r2SCAN with spin-orbit coupling gives HgInAsSe in R3m an energy gap at the r²SCAN level with spin–orbit interaction of 0.00 eV.